{"formula": "Au5GeBi", "sg": "P4/mmm", "xc": "HSE06 hybrid DFT", "calculated band gap with SOC [eV]": 0.00}